Formula & Symmetry & Case & Method & V/N [A^3/atom] \\
\hline
AuCu6 & No. 166 & -1.5% uniaxial strain along [0001] & EAM (force field) & 12.8 \\